Computed values

Task: estimate the r²SCAN result for MgScS<sub>2</sub>I (space group I-4m2, tetragonal) (under biaxial strain of -1.5% in the (001) plane).
Answer: strain energy 2.261 meV per atom and ⟨σ<sub>∥</sub>⟩ (tension positive) -0.880 GPa

Task: estimate the GGA-PBE result for ordered Mg<sub>0.5</sub>Hg<sub>0.5</sub>S (space group P-4m2, tetragonal) (biaxially strained by -3.6% in the (001) plane, cell otherwise fixed).
Answer: strain energy 25.27 meV per atom and ⟨σ<sub>∥</sub>⟩ (tension positive) -4.858 GPa

Task: estimate the SevenNet-l3i5 (machine-learned potential) result for MgZnCu (space group Imma) (+2.4% uniaxial strain along [100]).
Answer: strain energy 1.961 meV per atom and uniaxial stress (tension positive) 1.663 GPa

Task: estimate the MACE-MPA-0 (machine-learned potential) result for ordered Si<sub>0.5</sub>Sn<sub>0.5</sub> (space group Fm-3m, cubic) (under biaxial strain of +1.5% in the (001) plane).
Answer: strain energy 4.428 meV per atom and ⟨σ<sub>∥</sub>⟩ (tension positive) 2.023 GPa

Task: estimate the GGA-PBEsol result for rutile VO<sub>2</sub> (space group P4<sub>2</sub>/mnm, tetragonal) (under biaxial strain of +2.4% in the (110) plane) (remark: doubtful).
Answer: strain energy 19.99 meV per atom

Q: What does r2SCAN+D3(BJ) give for Ga<sub>2</sub>CS (space group R3m, rhombohedral) (-1% [0001] uniaxial strain)?
A: The strain energy is 0.881 meV per atom and the uniaxial stress (tension positive) is -1.688 GPa.

Task: estimate the GGA-PBEsol result for In<sub>7</sub>P<sub>4</sub>As<sub>3</sub> (space group Cm, monoclinic) (under biaxial strain of +2.4% in the (001) plane).
Answer: strain energy 10.43 meV per atom and ⟨σ<sub>∥</sub>⟩ (tension positive) 2.763 GPa

Q: What does r²SCAN give for NaBiTe<sub>2</sub> (space group I4<sub>1</sub>/amd, tetragonal) ([110], [001] shear strain component = +6.75%) (remark: doubtful: the cells may differ in a second way, such as a distortion that only some of them made, so their differences needn't come from the stated change)?
A: The strain energy is -1.788 meV per atom and the stress in shear is 0.631 GPa.

Q: What does r2SCAN+D3(BJ) give for InGaS<sub>3</sub> (space group R-3, rhombohedral) (+1.5% [0001] uniaxial strain)?
A: The strain energy is 1.669 meV per atom and the uniaxial stress (tension positive) is 1.799 GPa.

Q: What does GGA-PBEsol give for LiAlSn<sub>2</sub>O<sub>6</sub> (space group R3, rhombohedral) (under biaxial strain of -1.2% in the (0001) plane)?
A: The strain energy is 3.678 meV per atom and the ⟨σ<sub>∥</sub>⟩ (tension positive) is -4.339 GPa.

Task: estimate the rigid-ion Morse (force field) result for Zn<sub>2</sub>SnGeO<sub>6</sub> (space group R3, rhombohedral) (under biaxial strain of +1.5% in the (0001) plane).
Answer: strain energy 5.519 meV per atom and ⟨σ<sub>∥</sub>⟩ (tension positive) 5.663 GPa

Task: estimate the rigid-ion Morse (force field) result for TiSiO4 (space group Cmmm) (-0.75% biaxial strain in the (001) plane).
Answer: strain energy 1.504 meV per atom and ⟨σ<sub>∥</sub>⟩ (tension positive) -3.485 GPa

Task: estimate the GFN1-xTB (tight binding) result for alpha-Ga<sub>2</sub>O<sub>3</sub> (under biaxial strain of -3% in the (0001) plane).
Answer: strain energy 18.30 meV per atom and ⟨σ<sub>∥</sub>⟩ (tension positive) -9.770 GPa

Q: What does GGA-PBEsol give for Mg<sub>2</sub>CdZnO<sub>4</sub> (space group Pm, monoclinic) (under biaxial strain of +2% in the (001) plane)?
A: The strain energy is 4.615 meV per atom and the ⟨σ<sub>∥</sub>⟩ (tension positive) is 3.025 GPa.

Q: What does PET-MAD-S 1.6 (machine-learned potential) give for beta-pyrochlore CsW<sub>2</sub>O<sub>6</sub> (biaxially strained by -4.5% in the (001) plane, cell otherwise fixed)?
A: The strain energy is 61.94 meV per atom and the ⟨σ<sub>∥</sub>⟩ (tension positive) is -16.53 GPa.

Task: estimate the rigid-ion Morse (force field) result for a 2D form of SnO<sub>2</sub> (uniaxial strain ε<sub>yy</sub> = +2%, y in-plane and ⊥ shortest lattice vector).
Answer: strain energy 5.338 meV per atom and uniaxial stress (tension positive) 2.776 N/m